Simulation summary

The (111) surface plane of Fe in Fm-3m, No. 225 (13.8 Å slab) was studied in SCAN (remark: doubtful: it includes the strain energy of another functional's geometry), where its γ_surf equals 3.04 J/m². Measurements on Fe (δ, Im-3m) find a mean surface energy of 1.91 J/m² (at melting point, in argon, zero creep).
Within PET-OMat-S (machine-learned potential), the (11-20) surface plane of NbVC2 in P-6m2, No. 187 (6.1 Å slab) is found to have a γ_surf of 2.73 J/m².
Within PET-OMAD-S (machine-learned potential), the (110) surface plane of Al3PN2 in Cmc21, No. 36 (5.0 Å slab) is found to have a γ_surf of 1.28 J/m².
Within MACE-MPA-0+D3(BJ) (machine-learned potential), the (11-20) surface plane of ZnMgO2 in R-3m, No. 166 (7.5 Å slab) is found to have a γ_surf of 2.20 J/m².